Simulation summary

Mg2Cd2HgSeTe4 in Cm by PBEsol => volume per atom 32.6 Å³/atom
AgAu in R-3m, no. 166 by PBEsol => density of states within about 0.2 eV of the Fermi energy 0.272 states/eV per atom, mean magnitude of the group velocity on the Fermi surface 13.43 10⁵ m/s, polycrystalline shear modulus in the Voigt-Reuss-Hill approximation 33.07 GPa, Hill-averaged Young's modulus 92.33 GPa, ν (Hill average) 0.396, longitudinal wave speed c_L in a polycrystal 3.569 km/s